Computed values

HISS run on C-on-O substitutional defect near the amorphous HfO₂/amorphous InGaZnO₄ heterointerface, 1.0 Å from interface 2 on the amorphous InGaZnO₄ side (remark: one site in one model; the glass itself may hold the carrier; includes a wider rearrangement of the stack; the same calculation in HSE06 missed its lab check) finished: Et − Ev (+6/+4), a-InGaZnO₄ = 3.42 eV
r²SCAN run on V_O + S near the interface of a-SiO₂ on a-InGaZnO₄, 5.6 Å from interface 1 on the amorphous SiO₂ side (remark: one site in one model; includes a wider rearrangement of the stack; the same calculation in HSE06 missed its lab check) finished: Et − Ev (+2/+1), a-InGaZnO₄ = 0.11 eV